{"compound": "clean (111) surface of copper", "system": "surface Cu atom (bonded to H and 9 Cu, and to Si of the adsorbate; 0.1 Å above the adsorbate-free surface's top heavy atom; one of 2 alike) beside intact adsorbed SiH3Me, coverage 1.14 per nm²", "method": "r2SCAN+rVV10", "d_Cu-H [angstrom]": 1.60, "shortest Cu–Cu bond [angstrom]": 2.51, "longest Cu–Cu bond [angstrom]": 2.57, "distance from surface Cu to the bonded Si atom of the adsorbate [angstrom]": 2.37}